DFT results

formula & case & method & remark & energy barrier measured from an intermediate [eV] & TS energy vs. separated reactants [eV] & reverse reaction barrier measured from an intermediate [eV] & overall kinetic barrier for reaction and desorption (largest cumulative climb between any state and a later one) [eV] \\
\hline
α-cristobalite SiO$_{2}$(101) terminated by 4.9 non-geminal single silanol groups per nm² & reaction Hf-O-H* + SiCl4 → Hf-O-SiCl3* + HCl (next cycle's ligand exchange; following O-H* + HfCl4 → O-HfCl3* + HCl and then O-HfCl3* + H2O → O-HfCl2(OH)* + HCl and then O-HfCl2(OH)* + H2O → O-HfCl(OH)2* + HCl and then O-HfCl(OH)2* + H2O → O-Hf(OH)3* + HCl; the grafted Hf is bonded to one O and one OH of the surface), 1.63 nm² cell & RPBE//r²SCAN+rVV10 & r2SCAN+rVV10 missed its lab check on barriers & 0.73 & 0.73 & 1.00 & 0.82 \\